First-principles data

When hexagonal Mo3InC2 (molybdenum indium carbide) (P6_3/mmc) is calculated with DFT-PBEsol, the atomic volume is 13.0 A^3/atom.

We ran PBE0 on Pb3SnS4 (Cmmm) (at 1.5 GPa) (remark: doubtful: the run may have ended in a false, metastable or unconverged electronic or spin state) and found that its calculated minimum direct energy gap is 0.507 eV.

We ran r²SCAN+D3(BJ) on C34H22S4 (C2/m) (at 1.5 GPa) and found that its calculated E_gap is 0.85 eV.

When trigonal Ti-W-Pt compound Ti2WPt3 (P3m1) (external pressure of 6 GPa) is calculated with r²SCAN-L, the DOS spin polarization near EF is -0.95 % and the largest local magnetic moment (spin contribution) is 0.422 μ_B.

When cubic Ca2TiSnO6 (calcium titanium tin oxide) (Fm-3m) is calculated with r²SCAN+rVV10 (remark: doubtful), the directional harmonic mean hole mass ⟨1/mh*⟩⁻¹ is 1.106 m₀.

When rhombohedral InAl6P7 (indium aluminum phosphide) (R3m) is calculated with r²SCAN+D3(BJ), the calculated minimum direct energy gap is 2.486 eV.

When orthorhombic GeSi5 (C222) (under biaxial strain of +3% in the (001) plane) is calculated with SG4, the atomic volume is 20.9 A^3/atom.

We ran DFT-PBEsol on rhombohedral silver bismuth diselenide and found that its median optical excitation energy is 2.119 eV.